Simulation summary

Mn2AlC (P63/mmc) by r2SCAN => worst-axis ρ0λ 27.9 ×10⁻¹⁶ Ω m²
Mg2TaAl5 (I4/mmm) by r2SCAN => worst-axis ρ0λ 27.9 ×10⁻¹⁶ Ω m²
La5Ga2Te2 (Cmce) by r²SCAN+rVV10 => worst-axis ρ0λ 65.7 ×10⁻¹⁶ Ω m², transport spin polarization Pt 52 %
LaMg12 (I4/mmm) by r2SCAN => worst-axis ρ0λ 29.1 ×10⁻¹⁶ Ω m²
HoPtIn (P-62m) by r2SCAN => worst-axis ρ0λ 23.2 ×10⁻¹⁶ Ω m²
SrZrPd2 (P4/mmm) by r2SCAN => worst-axis ρ0λ 19.7 ×10⁻¹⁶ Ω m²
LaPtSnH2 (P63/mmc) by r2SCAN => worst-axis ρ0λ 28.2 ×10⁻¹⁶ Ω m²
Sr2Mg4GaSn3 (P-4m2) by r2SCAN => worst-axis ρ0λ 219 ×10⁻¹⁶ Ω m²